[r2SCAN] Ti9In3O2 (space group C2/m): volume = 15.7 Å³ per atom
[r2SCAN] Ba12La8Ti8Nb7SbO60 (space group P3m1): energy of formation = -3.33 eV per atom
[r2SCAN] Sc2ZnN(041) slab (space group Cmcm): surface energy = 1.75 J/m²
[r²SCAN+rVV10] HfTa2C3 (space group Immm): density = 13.95 g/cm³, energy above competing phases = 4 meV/atom, cohesive energy = 8.63 eV/atom, states at Fermi level = 0.26 per eV per atom
[r²SCAN+U] Pb2ZrTiO6 (space group P4mm): mass that the first step gives off as O2 = 2.5 %
[r2SCAN] Co2RuSn3 (space group Pmma): bulk modulus = 129 GPa
[r²SCAN+U] MgNi4O8(121) slab (space group Imm2) (remark: may be polar): surface energy = 1.03 J/m²
[PBEsol] IrZn4 (space group I4/m): energy of formation = -0.18 eV per atom
[r2SCAN] CaAgAsO4 (space group Pnma), (201) surface, on: cation: adsorption energy of H2O on a metal or metalloid ion = -1.04 eV, adsorption energy of NH3 on a metal or metalloid ion = -0.98 eV, adsorption energy of H2O on a metal or metalloid ion less that of NH3 = -0.06 eV
[r²SCAN+rVV10] Ca3TeO6 (space group R-3), neutral O vacancy, O-rich: defect formation energy = 4.13 eV
[r2SCAN] ScNbO4 (space group C2/c): electron self-trapping energy = 0.52 eV, depth of the self-trapped electron's level = 1.37 eV, depth of the level of an electron self-trapped on Nb = 1.37 eV
[r2SCAN] Fe2Al13 (space group P-1): density = 3.44 g/cm³, energy above competing phases = 80 meV/atom, cohesive energy = 3.78 eV/atom, states at Fermi level = 0.37 per eV per atom
[r2SCAN] Y3Cu2(010) slab (space group Cmmm): adsorption energy of H2O by r2SCAN = -0.91 eV, adsorption energy of NH3 by r2SCAN = -0.93 eV, adsorption energy of H2O less that of NH3 by r2SCAN = 0.021 eV
[r2SCAN] Hf3Ge2(100) slab (space group P4/mbm): adsorption energy of whole H2O in r2SCAN = -1.13 eV
[LDA] MnP-type NiSi (space group Pnma): shear modulus = 92 GPa, Young's modulus = 238 GPa [measured: NiSi (Pnma): Young's modulus 132 GPa (average in polycrystalline thin film)]
[r²SCAN+rVV10] ZnIn4P4S(11-20) slab (space group R3m): surface energy = 0.78 J/m²
[PBEsol] W8Cr (space group I4/mmm): density = 18.41 g/cm³, energy above competing phases = 43 meV/atom, states at Fermi level = 0.45 per eV per atom
[r2SCAN] Au2Ge (space group Cmmm): volume = 22.3 Å³ per atom
[r2SCAN] TiMn2Al5 (space group I4/mmm): largest atomic moment = 2.91 μB, magnetisation = 0.56 T, size of the spin polarisation at Fermi level = 48 %, lead of parallel spins over the best other order = 17 meV per magnetic atom
[r2SCAN] HoFe4Al8 (space group I4/mmm), (211) surface: surface energy = 1.91 J/m²
[HSE06] HfTe4 (space group P4/mcc): net moment = 0.00 μB per atom
[DD-r²SCANH with spin-orbit coupling] Ba2ZnGe2O7 (space group P-421m): calculated band gap = 6.78 eV
[r2SCAN] Zr2Ag (space group I4/mmm), (107) surface: work function = 3.68 eV
[r²SCANh] Ag8Ge4OSe4S7 (space group P1): energy of formation = -0.34 eV per atom